DFT results

DFT-r2SCAN gives Nb2 P2 V3 [C2/m, no. 12] a volume-normalised absorption cross-section of a small spherical particle in water over 400–700 nm of 12 μm²/μm³ and a volume-normalised absorption cross-section of a small spherical particle in water over 700–1350 nm of 4.1 μm²/μm³.
DFT-r2SCAN predicts that Ir1 Rh2 Te6 [C2/m, no. 12] has a volume-normalised absorption cross-section of a small spherical particle in water over 400–700 nm of 10 μm²/μm³ and a volume-normalised absorption cross-section of a small spherical particle in water over 700–1350 nm of 3.3 μm²/μm³.